At the PBE level, a (100)-oriented surface of CoAuSi₂ (Pmn2₁, no. 31) (d_slab = 5.3 Å) shows a specific surface energy of 1.28 J/m2.

According to WC, a (111)-oriented surface of cubic Ag₂O (d_slab = 5.4 Å) has a specific surface energy of 0.68 J/m2.